Computed values

Formula; Symmetry; Case; Theory; Remark; Substitution energy [eV]
ordered W0.75Mo0.25S1.75Se0.25; Pm, No. 6; Br-for-S substitution (Br_S) (site 6 of 7), 1/28 substitution; rVV10; -; 1.88
PtTe; R-3m; Zn substituting for Pt, 1 in 14; MACE-MPA-0 (machine-learned potential); doubtful: it includes the strain energy of another functional's geometry; 0.95
Sc2ZnAl3; R-3m; Hf substituting for Sc, 1 in 8; LDA; doubtful: it includes the strain energy of another functional's geometry; 0.23
AlBNP; R3m, No. 160; Zn-for-Al substitution (Zn_Al), 1/13 substitution; PET-MAD-S 1.6+D3(BJ) (machine-learned potential); -; 1.58
CdCl6Rb4; R-3c, No. 167; Na-for-Rb substitution (Na_Rb) (8-fold site), 1/16 substitution; PBEsol; -; 0.76
CV2; P-3m1; Bi substituting for V, 1 in 18; MS-B86bl; doubtful: it includes the strain energy of another functional's geometry; 5.27
As2GaIn6P5; Cm, No. 8; Te-for-As substitution (Te_As) (site 1 of 2), 1/6 substitution; SOGGA11; doubtful: it includes the strain energy of another functional's geometry; 0.37
Cd3Pb3S4Se2; Cm, No. 8; In-for-Cd substitution (In_Cd) (next to 4 S), 1/9 substitution; WC; doubtful: it includes the strain energy of another functional's geometry; 0.49